Computed values

Q: What does r2SCAN+rVV10 give for the reaction SiH2(NEt2)2 → C8H21N2Si* + H* (by C-H scission; SiH2(NEt2)2 = bis(diethylamino)silane) at a full inhibitor layer of butanethiol (bound by BuSH → C4H9S* + ½ H2; 6.1 per nm²), less one molecule per cell, on bare copper(111) (lateral cell area: 1.48 nm²) (remark: an unconfirmed saddle)?
A: The transition-state C–H distance (reacting atoms) is 1.76 Å, the transition-state H–Cu distance (reacting atoms) is 1.59 Å and the transition-state C–Cu distance (reacting atoms) is 2.19 Å.

Task: estimate the r2SCAN+rVV10 result for the reaction HfCp2Me2 → C12H15Hf* + H* (by C-H scission; HfCp2Me2 = bis(cyclopentadienyl)dimethylhafnium) at a full inhibitor layer of acetylacetone (enol) (bound by Hacac → C5H7O2* + ½ H2; 2.5 per nm²), less one molecule per cell, on bare Ru(0001) (1.57 nm² cell).
Answer: transition-state C–H distance (reacting atoms) 1.53 Å, transition-state H–Ru distance (reacting atoms) 1.64 Å and transition-state C–Ru distance (reacting atoms) 2.09 Å

Q: What does r2SCAN+rVV10 give for the reaction Ru(tmm)(CO)3 → C7H5O3Ru* + H* (by C-H scission; Ru(tmm)(CO)3 = tricarbonyl(trimethylenemethane)ruthenium) at a full inhibitor layer of aniline (bound by aniline → C6H6N* + ½ H2; 3.0 per nm²) on bare rhodium(111) (lateral cell area: 0.99 nm²) (remark: r2SCAN+rVV10's magnetism here may be an artefact)?
A: The transition-state C–H distance (reacting atoms) is 1.67 Å, the transition-state H–Rh distance (reacting atoms) is 1.57 Å and the transition-state C–Rh distance (reacting atoms) is 2.07 Å.

Task: estimate the r2SCAN+rVV10 result for the reaction Ru(tmm)(CO)3 → C7H5O3Ru* + H* (by C-H scission; Ru(tmm)(CO)3 = tricarbonyl(trimethylenemethane)ruthenium) at a full inhibitor layer of butanal (bound by butanal → C4H7O* + ½ H2; 6.1 per nm²), less one molecule per cell, on bare cobalt(0001) (lateral cell area: 1.47 nm²) (remark: an unconfirmed saddle; the inhibitors move aside, over an unknown barrier; the reference layer relaxed to a lower form).
Answer: transition-state C–H distance (reacting atoms) 1.78 Å, transition-state H–Co distance (reacting atoms) 1.51 Å and transition-state C–Co distance (reacting atoms) 1.94 Å

Task: estimate the r2SCAN+rVV10 result for the reaction Ru(tmm)(CO)3 → C7H5O3Ru* + H* (by C-H scission; Ru(tmm)(CO)3 = tricarbonyl(trimethylenemethane)ruthenium) at a full inhibitor layer of butanethiol (bound by BuSH → C4H9S* + ½ H2; 6.1 per nm²), less one molecule per cell, on bare W(110) (1.48 nm² cell) (remark: the reference layer relaxed to a lower form).
Answer: transition-state C–H distance (reacting atoms) 1.35 Å, transition-state H–W distance (reacting atoms) 2.75 Å and transition-state C–W distance (reacting atoms) 2.17 Å

Q: What does r2SCAN+rVV10 give for the reaction Ru(tmm)(CO)3 → C7H5O3Ru* + H* (by C-H scission; Ru(tmm)(CO)3 = tricarbonyl(trimethylenemethane)ruthenium) at a full inhibitor layer of acetic acid (bound by AcOH → C2H3O2* + ½ H2; 7.2 per nm²), less one molecule per cell, on bare Pt(111) (1.67 nm² cell)?
A: The transition-state C–H distance (reacting atoms) is 1.47 Å, the transition-state H–Pt distance (reacting atoms) is 1.60 Å and the transition-state C–Pt distance (reacting atoms) is 2.06 Å.

Task: estimate the r2SCAN+rVV10 result for the reaction Hf(NMe2)4 → C8H23HfN4* + H* (by C-H scission, on the surface's metal atoms; Hf(NMe2)4 = tetrakis(dimethylamido)hafnium) at a full inhibitor layer of bis(dimethylamino)dimethylsilane (bound by SiMe2(NMe2)2 → SiC4H12N* + C2H6N*; 1.3 per nm²) on bare cubic-phase TaN(100) with a distortion (lateral cell area: 1.54 nm²) (remark: its electronic state is in doubt; the ideal slab's distortion is peculiar to this cell).
Answer: transition-state C–H distance (reacting atoms) 1.96 Å, transition-state H–Ta distance (reacting atoms) 1.89 Å and transition-state C–Ta distance (reacting atoms) 3.85 Å

Task: estimate the r2SCAN+rVV10 result for the reaction Mo(cht)(CO)3 → C10H7MoO3* + H* (by C-H scission, on the surface's metal atoms; Mo(cht)(CO)3 = tricarbonyl(cycloheptatriene)molybdenum) at a full inhibitor layer of bis(dimethylamino)dimethylsilane (bound by SiMe2(NMe2)2 → SiC4H12N* + C2H6N*; 1.1 per nm²), less one molecule per cell, on clean (100) surface of TiN (lateral cell area: 1.78 nm²).
Answer: transition-state C–H distance (reacting atoms) 1.57 Å, transition-state H–Ti distance (reacting atoms) 2.07 Å and transition-state C–Ti distance (reacting atoms) 2.30 Å

Task: estimate the r2SCAN+rVV10 result for the reaction Hf(NMe2)4 → C8H23HfN4* + H* (by C-H scission; Hf(NMe2)4 = tetrakis(dimethylamido)hafnium) at a full inhibitor layer of (dimethylamino)trimethylsilane (bound by SiMe3(NMe2) → SiC5H14N* + ½ H2; 1.9 per nm²), less one molecule per cell, on bare Ir(111) (1.59 nm² cell).
Answer: transition-state C–H distance (reacting atoms) 1.58 Å, transition-state H–Ir distance (reacting atoms) 1.62 Å and transition-state C–Ir distance (reacting atoms) 2.38 Å

Q: What does r2SCAN+rVV10 give for the reaction Hf(NMe2)4 → C8H23HfN4* + H* (by C-H scission; Hf(NMe2)4 = tetrakis(dimethylamido)hafnium) at a full inhibitor layer of aniline (bound by aniline → C6H6N* + H*; 2.7 per nm²) on NiSi(010) without adsorbates, in the Pnma convention that takes b as the shortest axis (lateral cell area: 1.13 nm²) (remark: the slab has a lower form)?
A: The transition-state C–H distance (reacting atoms) is 1.90 Å, the transition-state H–Si distance (reacting atoms) is 1.60 Å and the transition-state C–Si distance (reacting atoms) is 3.24 Å.